Relaxed structures from a DFT study of SiF4 adsorbed on bare GaAs(110)

They can include metastable forms and reference structures, such as a clean host or a free molecule. Learned potentials proposed many of the starting structures, and made any amorphous part.

A slab (As30F4Ga30Si), relaxed in r2SCAN+rVV10 with the first 24 atoms held:
65
Lattice="11.9803 0 0 0 11.2952 0 0 0 25" pbc="T T F"
As 1.997 1.584 5
As 5.99 1.583 5.001
As 9.984 1.584 5
As 1.997 7.231 5
As 5.99 7.231 5
As 9.984 7.231 5
Ga 0 0.397 5.671
Ga 3.993 0.396 5.671
Ga 7.987 0.396 5.671
Ga 0 6.044 5.671
Ga 3.993 6.044 5.671
Ga 7.987 6.044 5.671
Ga 1.996 2.787 7.159
Ga 5.99 2.787 7.159
Ga 9.984 2.787 7.159
As 0 4.211 7.239
As 3.993 4.21 7.239
As 7.987 4.21 7.239
Ga 1.997 8.434 7.158
Ga 5.99 8.434 7.159
Ga 9.984 8.434 7.158
As 0 9.858 7.238
As 3.994 9.858 7.238
As 7.987 9.858 7.238
As 1.997 1.429 9.227
As 5.991 1.428 9.232
As 9.983 1.428 9.232
Ga 3.998 5.65 9.229
Ga 7.987 5.644 9.235
Ga 11.976 5.65 9.229
As 1.997 7.079 9.23
As 5.992 7.083 9.234
As 9.981 7.084 9.233
Ga 0 11.289 9.235
Ga 3.994 11.289 9.235
Ga 7.987 11.289 9.234
As 4.001 4.207 11.214
As 7.987 4.208 11.229
As 11.973 4.207 11.214
As 0.003 9.861 11.233
As 3.991 9.862 11.232
As 7.987 9.858 11.233
Ga 1.997 2.8 11.284
Ga 5.994 2.779 11.306
Ga 9.981 2.779 11.306
Ga 1.997 8.435 11.3
Ga 5.988 8.438 11.308
Ga 9.986 8.438 11.307
Ga 0.005 0.397 12.808
Ga 3.988 0.397 12.808
Ga 7.987 0.397 12.802
Ga 4.01 6.03 12.785
Ga 7.988 6.044 12.794
Ga 11.965 6.032 12.786
As 1.996 1.621 13.438
As 1.998 7.194 13.438
As 5.99 1.586 13.47
As 9.984 1.585 13.47
As 5.991 7.231 13.467
As 9.984 7.232 13.467
F 0.714 9.992 14.988
F 3.299 9.992 14.978
Si 2.01 9.912 15.869
F 2.013 8.599 16.704
F 2.013 11.132 16.839

A slab (As30F4Ga30Si), relaxed in r2SCAN+rVV10 with the first 24 atoms held:
65
Lattice="11.9803 0 0 0 11.2952 0 0 0 25" pbc="T T F"
As 1.997 1.584 5
As 5.99 1.583 5.001
As 9.984 1.584 5
As 1.997 7.231 5
As 5.99 7.231 5
As 9.984 7.231 5
Ga 0 0.397 5.671
Ga 3.993 0.396 5.671
Ga 7.987 0.396 5.671
Ga 0 6.044 5.671
Ga 3.993 6.044 5.671
Ga 7.987 6.044 5.671
Ga 1.996 2.787 7.159
Ga 5.99 2.787 7.159
Ga 9.984 2.787 7.159
As 0 4.211 7.239
As 3.993 4.21 7.239
As 7.987 4.21 7.239
Ga 1.997 8.434 7.158
Ga 5.99 8.434 7.159
Ga 9.984 8.434 7.158
As 0 9.858 7.238
As 3.994 9.858 7.238
As 7.987 9.858 7.238
As 1.998 1.429 9.232
As 5.989 1.429 9.232
As 9.984 1.429 9.227
Ga 3.994 5.644 9.235
Ga 7.983 5.649 9.229
Ga 0.005 5.65 9.229
As 2 7.084 9.233
As 5.988 7.083 9.233
As 9.984 7.079 9.23
Ga 0 11.29 9.235
Ga 3.994 11.29 9.234
Ga 7.986 11.289 9.235
As 0.008 4.208 11.214
As 3.994 4.208 11.23
As 7.98 4.207 11.215
As 3.993 9.859 11.232
As 7.99 9.862 11.232
As 11.978 9.861 11.232
Ga 2 2.78 11.306
Ga 5.987 2.78 11.306
Ga 9.984 2.8 11.285
Ga 1.994 8.438 11.308
Ga 5.993 8.438 11.307
Ga 9.984 8.435 11.3
Ga 3.993 0.398 12.802
Ga 7.992 0.398 12.807
Ga 11.975 0.395 12.808
Ga 0.017 6.031 12.787
Ga 3.993 6.045 12.795
Ga 7.971 6.032 12.786
As 9.984 1.62 13.438
As 9.985 7.194 13.438
As 1.995 1.585 13.47
As 5.99 1.585 13.47
As 1.998 7.233 13.468
As 5.99 7.233 13.468
F 8.702 9.99 14.987
F 11.287 9.996 14.982
Si 9.996 9.911 15.871
F 10.001 8.598 16.704
F 9.995 11.13 16.842

A slab (As30F4Ga30Si), relaxed in r2SCAN+rVV10 with the first 24 atoms held:
65
Lattice="11.9803 0 0 0 11.2952 0 0 0 25" pbc="T T F"
As 1.997 1.584 5
As 5.99 1.583 5.001
As 9.984 1.584 5
As 1.997 7.231 5
As 5.99 7.231 5
As 9.984 7.231 5
Ga 0 0.397 5.671
Ga 3.993 0.396 5.671
Ga 7.987 0.396 5.671
Ga 0 6.044 5.671
Ga 3.993 6.044 5.671
Ga 7.987 6.044 5.671
Ga 1.996 2.787 7.159
Ga 5.99 2.787 7.159
Ga 9.984 2.787 7.159
As 0 4.211 7.239
As 3.993 4.21 7.239
As 7.987 4.21 7.239
Ga 1.997 8.434 7.158
Ga 5.99 8.434 7.159
Ga 9.984 8.434 7.158
As 0 9.858 7.238
As 3.994 9.858 7.238
As 7.987 9.858 7.238
As 1.996 1.429 9.232
As 5.99 1.429 9.227
As 9.985 1.428 9.232
Ga 0 5.645 9.235
Ga 3.989 5.65 9.229
Ga 7.991 5.65 9.229
As 1.995 7.083 9.233
As 5.99 7.079 9.231
As 9.986 7.083 9.233
Ga 0 11.289 9.234
Ga 3.993 11.29 9.235
Ga 7.987 11.289 9.235
As 0 4.207 11.229
As 3.986 4.207 11.214
As 7.995 4.207 11.214
As 0 9.858 11.233
As 3.996 9.861 11.232
As 7.984 9.861 11.232
Ga 1.994 2.779 11.306
Ga 5.99 2.8 11.285
Ga 9.987 2.779 11.306
Ga 1.999 8.438 11.307
Ga 5.99 8.435 11.3
Ga 9.981 8.438 11.307
Ga 0 0.397 12.802
Ga 3.999 0.397 12.807
Ga 7.982 0.396 12.808
Ga 0 6.044 12.794
Ga 3.978 6.031 12.786
Ga 8.003 6.031 12.786
As 5.99 1.62 13.438
As 5.99 7.194 13.438
As 1.997 1.585 13.47
As 9.983 1.585 13.47
As 1.996 7.232 13.467
As 9.984 7.232 13.467
F 4.7 9.992 14.982
F 7.285 9.991 14.982
Si 5.992 9.91 15.868
F 5.991 8.596 16.702
F 5.993 11.128 16.84

A slab (As30F4Ga30Si), relaxed in r2SCAN+rVV10 with the first 24 atoms held:
65
Lattice="11.9803 0 0 0 11.2952 0 0 0 25" pbc="T T F"
As 1.997 1.584 5
As 5.99 1.583 5.001
As 9.984 1.584 5
As 1.997 7.231 5
As 5.99 7.231 5
As 9.984 7.231 5
Ga 0 0.397 5.671
Ga 3.993 0.396 5.671
Ga 7.987 0.396 5.671
Ga 0 6.044 5.671
Ga 3.993 6.044 5.671
Ga 7.987 6.044 5.671
Ga 1.996 2.787 7.159
Ga 5.99 2.787 7.159
Ga 9.984 2.787 7.159
As 0 4.211 7.239
As 3.993 4.21 7.239
As 7.987 4.21 7.239
Ga 1.997 8.434 7.158
Ga 5.99 8.434 7.159
Ga 9.984 8.434 7.158
As 0 9.858 7.238
As 3.994 9.858 7.238
As 7.987 9.858 7.238
Ga 4.001 0.019 9.214
Ga 11.977 0.007 9.235
As 1.996 1.447 9.235
As 5.996 1.442 9.238
As 9.98 1.436 9.239
Ga 4.013 5.643 9.229
Ga 11.957 5.637 9.234
As 1.993 7.044 9.199
As 6.003 7.074 9.233
As 9.973 7.075 9.235
Ga 7.988 11.292 9.238
Ga 7.987 5.618 9.253
As 3.997 4.213 11.228
As 11.962 4.198 11.227
Ga 2.006 8.495 11.163
As 0 9.877 11.222
As 4.005 9.88 11.178
As 7.996 9.863 11.239
Ga 1.993 2.785 11.327
As 7.979 4.175 11.256
Ga 9.992 8.436 11.3
Ga 5.992 8.453 11.286
Ga 5.977 2.74 11.356
Ga 9.982 2.736 11.354
Ga 7.985 0.382 12.845
Ga 4.138 6.028 12.796
Ga 7.985 6.037 12.787
Ga 11.843 5.993 12.819
Ga 0.061 0.297 12.948
Ga 3.921 0.288 12.896
As 1.99 7.111 13.23
As 5.954 1.517 13.502
As 10.004 1.532 13.507
As 2.005 1.637 13.464
As 6.031 7.291 13.489
As 9.94 7.268 13.496
F 2.958 9.678 14.166
F 0.652 10.08 14.588
Si 1.7 8.855 14.94
F 0.495 7.906 15.489
F 2.428 8.982 16.344
